When the (331) facet of ordered CdTe0.875Se0.125 (F-43m) is calculated with r2SCAN+rVV10, the surface formation energy is 0.47 J m⁻².
We ran r²SCAN on the (0001) facet of Hf4Fe7Co (P-62m) and found that its surface formation energy is 2.58 J m⁻².
We ran GGA-PBEsol on the (20-25) facet of Bi3ZrIr4O14 (R-3m) and found that its surface formation energy is 1.27 J m⁻².
When the (100) facet of MgInGaSe4 (I-4) is calculated with r2SCAN+rVV10, the surface formation energy is 0.65 J m⁻².
When the (112) facet of VNi9In2 (P4/mmm) is calculated with r²SCAN, the surface formation energy is 1.84 J m⁻².
We ran r2SCAN+rVV10 on the (112) facet of Li5SbTe (I4_1md) and found that its surface formation energy is 0.47 J m⁻².
When the (2-1-16) facet of Cs2SrCdI6 (R3) is calculated with r2SCAN+rVV10, the surface formation energy is 0.17 J m⁻².
When the (310) facet of Ba8Ta9O27 (P4/mmm) is calculated with r²SCAN, the surface formation energy is 1.27 J m⁻².
We ran r²SCAN on the (101) surface of TiMo2Si (P42/mmc) and found that its surface formation energy is 2.57 J m⁻².
When the (001) surface of Mn4AlGe (Amm2) is calculated with r²SCAN, the surface formation energy is 1.30 J m⁻².
When the (011) facet of LiAgSn2F10·2H2O (P1) is calculated with r²SCAN (remark: perhaps lowered by a distortion), the surface formation energy is 0.24 J m⁻².
We ran r2SCAN+rVV10 on the (110) facet of TlAgMoS4 (I-4) (remark: perhaps lowered by a distortion) and found that its surface formation energy is 0.25 J m⁻².
When the (122) facet of HfTi2Cr3Ge3 (Amm2) is calculated with r²SCAN, the surface formation energy is 1.93 J m⁻².
We ran r²SCAN on the (131) facet of Ti4BN2 (Cmcm) and found that its surface formation energy is 2.41 J m⁻².
When the (001) surface of Na4SnTe4 (P-421c) is calculated with r²SCAN, the surface formation energy is 0.27 J m⁻².
We ran r2SCAN+rVV10 on the (112) surface of Cd2TeSe (P-4m2) and found that its surface formation energy is 0.40 J m⁻².
When the (01-12) surface of Zn2AuInO4 (R3m) is calculated with r²SCAN, the surface formation energy is 0.95 J m⁻².
When the (013) facet of Sb4B19O2N17Br5F (P1) is calculated with r2SCAN+rVV10, the surface formation energy is 0.19 J m⁻².
We ran r2SCAN+rVV10 on the (20-23) facet of B8 MgTe (remark: perhaps lowered by a distortion) and found that its surface formation energy is 0.10 J m⁻².
When the (331) facet of PbBr2 (Fm-3m) is calculated with r²SCAN, the surface formation energy is 0.15 J m⁻².
When the (101) facet of AgCuCdGeSe4 (I-4) is calculated with r2SCAN+rVV10, the surface formation energy is 0.56 J m⁻².
We ran r²SCAN on the (10-12) facet of FeZnP2 (P6_3/mmc) and found that its surface formation energy is 0.68 J m⁻².
We ran r2SCAN+rVV10 on the (0001) surface of Rb3CaY3Te7 (R3m) (remark: may be polar) and found that its surface formation energy is 0.51 J m⁻².
We ran r2SCAN+U on the (0001) facet of Cr2O3 (R-3c) and found that its surface formation energy is 1.91 J m⁻².
When the (11-1) facet of NiPd5B (Cm) is calculated with r²SCAN, the surface formation energy is 1.61 J m⁻².
When the (111) facet of Ca2Tc3O8 (C2/m) is calculated with r²SCAN, the surface formation energy is 1.24 J m⁻².
We ran GGA-PBEsol on the (010) facet of Mo4CH2 (Pbam) and found that its surface formation energy is 2.59 J m⁻².
When the (210) facet of La2Re2O7 (Fd-3m) is calculated with r²SCAN (remark: may be polar), the surface formation energy is 1.18 J m⁻².
We ran GGA-PBEsol on the (10-10) facet of HfNbMn4 (P6_3mc) and found that its surface formation energy is 2.97 J m⁻².
When the (210) facet of Cr3Si-type Nb3Si is calculated with r²SCAN, the surface formation energy is 2.23 J m⁻².
When the (10-13) facet of Ti2MnSb3 (P6_3/mmc) is calculated with r²SCAN, the surface formation energy is 1.03 J m⁻².
When the (10-12) facet of FePtGa (P6_3/mmc) is calculated with r²SCAN, the surface formation energy is 1.39 J m⁻².